Simulation summary

[HSE06-D3(BJ)//r²SCAN+rVV10] otherwise H-covered 4H-SiC(0001), reaction C3H8(g) → CH(CH3)2* + H* (dissociative adsorption) at two neighbouring top atoms (bare Si and bare Si), 0.98 nm² cell (remark: r2SCAN+rVV10 missed its lab check on barriers; a higher saddle may lie on the way; a spin crossing wasn't calculated; its electronic state is in doubt): transition-state energy relative to the separated reactants = 0.41 eV
[HSE06] O-vacancy defect near the interface of an amorphous HfO2 film on amorphous In3GaZn2O8, 2.0 Å into the amorphous HfO2 from interface 1, at a site bonded to 2 Hf + 1 Zn, Fermi level at the VBM of amorphous In3GaZn2O8, against O2 molecules (remark: one site in one model; a lower structure may be missing; not checked against measurements): formation energy (q = +2) = -0.56 eV
[B2GP-PLYP-D3(BJ)//ωB97X-D3(BJ)] electron-attachment-induced cleavage of vapor-phase SiH3Br into neutral SiH2Br and the atomic hydrogen anion (remark: not checked against measurements): thermochemical threshold at 0 K = 3.26 eV
[r²SCAN+rVV10] Br-substituted α-Al2O3(0001) (initially bare, 2.9 O replaced per nm², 2 Br per replaced O), 1.37 nm² cell (remark: a rebuilt layer, which a real surface needn't reach): number of severed backbonds in the slab cell = 1
[PBEsol on HSE06 geometries] 3C-gallium phosphide, interstitial Ga (Ga(i)), charge 0, spin 1/2, about Cs symmetry, nucleus: Ga with 3 P at 2.38 to 2.62 Å and 4 Ga at 2.67 to 2.76 Å, part of the defect, 2.67 Å from the atom with the most spin (remark: this charge is never the stable one; the state is in doubt; the isotropic part lacks core polarization): Fermi contact term for ⁶⁹Ga = 116 MHz, b(⁶⁹Ga) (axial hf term, A∥ = a + 2b) = 15.1 MHz
[PBEsol (partly with r²SCAN force constants) + T-matrix and Boltzmann transport] c-BN, zinc dopant on a boron site, defect charge +1, spin moment 2 μB, phonon-electron scattering not included (remark: the same calculation in r2SCAN missed its lab check on dopants that give free carriers; the defect's scattering is probably a little low; leaves out scattering by the defect's spin or reorientation; rough, as its spin state depends on the k-points): lattice thermal conductivity κ_L (300 K, 1e17 defects/cm³) = 863 W/m·K, phonon thermal conductivity at room temperature and a defect density of 1 × 10¹⁸ cm⁻³ = 822 W/m·K, k_L (300 K, defect conc. 1e19 cm⁻³) = 648 W/m·K, k_ph (300 K, defect conc. 1e20 cm⁻³) = 311 W/m·K, lattice thermal conductivity (LTC) with 1 × 10^21 defects/cm^3 at room temperature = 91.3 W/m·K
[RPBE + harmonic transition-state theory on rescaled r²SCAN geometries and vibrations] Mo3Al [Pm-3n], interstitial F diffusion, under 1 bar of F2, as if the solution stayed dilute and no compound formed (remark: not checked against measurements): log₁₀ of the permeability Φ (atoms m⁻¹ s⁻¹) at 100 °C = -7.8, log₁₀ of the permeability Φ (atoms m⁻¹ s⁻¹) at 400 °C = 3.7, log₁₀ of the permeability Φ (atoms m⁻¹ s⁻¹) at 800 °C = 9.0
[TASK] hydrogen interstitial close to the amorphous Hf0.5Zr0.5O2/amorphous SiO2 interface, 4.5 Å into the amorphous Hf0.5Zr0.5O2 from interface 1, bonded to 1 O at charge +2, bonded to 1 Hf + 1 Zr at charge -2 (remark: one site in one model; its depth differs with its charge; the same calculation in HSE06 missed its lab check): E_t − E_v (+1/-1), a-Hf0.5Zr0.5O2 = 3.42 eV
[r²SCAN with semicore states] amorphous In-Ga-Zn-O (In:Ga:Zn = 1:2:1), O atom (bonded to 1 In and 2 Ga at 1.84 to 2.14 Å), defect-free, quenched sample 3 (remark: such values missed their lab check; a learned potential made the glass): ¹⁷O QCC (C_Q) = 4.77 MHz
[r²SCAN on HSE06 geometries] diamond cubic silicon, C–S complex (C(i)–S(Si)), charge +1, spin 1/2, about Cs symmetry, nucleus: Si with 1 C at 1.89 Å and 3 Si at 2.34 to 2.43 Å, 1.89 Å from the atom with the most spin: atomic spin population (Voronoi partitioning) = 0.009 electrons
[rev-vdW-DF2] BH2OC(CH3)(CHC(CH3)(O)) on Ni(111): change in zero-point energy upon adsorption = -0.16 eV, Bader charge on the adsorbate (net) = -0.82 e, ΔΦ (after minus before adsorption) at one adsorbate per 0.85 nm² = -1.03 eV, harmonic ν_max of the adsorbate = 3072 cm⁻¹
[B3LYP-D4/C-PCM] splitting of the germanium–hydrogen bond of Ge(SiH3)3–H (a cluster mimicking SiGe) by solvent water, 3 further explicit waters, in pure water, direct path with no adduct (remark: this method missed its lab check; ωB97M-V's barriers for Ge and SiGe are far above those from measured etch rates): Gibbs free energy rise ΔG (25 °C, between the two barrier-defining points of ωB97M-V) = 199.3 kJ mol⁻¹
[r2SCAN] O-vacancy defect near the interface of an amorphous HfO2 film on amorphous InGa3Zn2O8, 0.1 Å into the amorphous HfO2 from interface 2 (remark: one site in one model; shallow levels aren't counted; the defect moves or rebonds away from this site; a lower structure may be missing): most stable charge state over the full E_F range of the a-InGa3Zn2O8 bandgap = 2 e
[r²SCAN+rVV10] Ru4 cluster on Ta(110), lowest form found, unreacted with the surface (remark: this method missed its lab check): energy gain per atom on clustering of isolated adatoms (positive if clustering is favourable) = -0.12 eV, dissociation energy for loss of one atom as an isolated adatom = -0.07 eV, formation energy per metal atom (reference: bulk metal) = -0.12 eV, E_b = (E_slab + n E_atom − E_cluster/slab)/n = 6.79 eV, energy to split into supported clusters of 2 and 2 atoms = 0.05 eV
[r2SCAN] tantalum nitride [P-6m2], WC-type structure, in shear on (0001) along [2-1-10], other stresses relaxed: minimum acoustic wave modulus ρv_min² (14% shear strain) = 95.6 GPa
[scalar-relativistic MP2] isolated Na⁰–Te⁰ atom pair, lowest electronic state found, relative to the separate atoms (remark: not checked against measurements): interaction energy at a separation of 2.2 Å = -0.689 eV, interaction energy at a separation of 2.4 Å = -1.610 eV